Simulation summary

We ran r2SCAN+rVV10 on the reaction Zn-O + HCl → Zn-Cl + H-O of one molecule with one Zn-O bond in glassy ZnSnO3 (in the reacted configuration of a chosen 1.93 Å Zn–O bond whose attacked Zn is bonded to 4 O and whose leaving O is bonded to 3 Zn and 1 Sn at 110°, 119° and 126° to it) (remark: a learned potential made the glass; other bonds change too; the molecule falls apart with no barrier; the attacked bond doesn't fully break) and found that its partial charge of the attacked zinc from Bader analysis is 1.29 e, its Bader charge on the leaving O atom is -1.29 e, its Bader charge q of the Cl from the incoming molecule is -0.64 e and its Bader charge of the transferred hydrogen is 0.65 e.
When the reaction Zn-O + H2 → Zn-H + H-O of one molecule with one Zn-O bond in glassy InGaZnO4 (at one 1.97 Å bond picked for a low transition state, with the attacked Zn bonded to 4 O, and the leaving O to 2 Zn and 2 In at angles of 84°, 113° and 166° to the bond, at the transition state) is calculated with r2SCAN+rVV10 (remark: a learned potential made the glass; reducing the cations instead may be far more favourable), the partial charge of the attacked zinc from Bader analysis is 1.27 e, the Bader charge on the leaving O atom is -1.24 e, the net atomic charge of the molecule's attacking H from Bader analysis is -0.28 e and the Bader charge of the transferred hydrogen is 0.30 e.